Q: What does DD-PBE0 on HSE06 geometries give for interstitial Tc in silicon (Si) (charge 0, spin 1/2, about D2d symmetry, nucleus: Si with 4 Si at 2.36 Å, 5.93 Å from the atom with the most spin, mean of 8 alike) (remark: sensitive to the k-mesh)?
A: The net spin on the atom (in its Voronoi cell) is 0.007 electrons.

Q: What does DD-PBE0 on HSE06 geometries give for a Si vacancy in sinoite (disilicon dinitride oxide) (charge -3, spin 1/2, about C1 symmetry, nucleus: Si with 1 O at 1.63 Å and 3 N at 1.65 to 1.74 Å, 1.65 Å from the atom with the most spin)?
A: The net spin on the atom (in its Voronoi cell) is 0.006 electrons.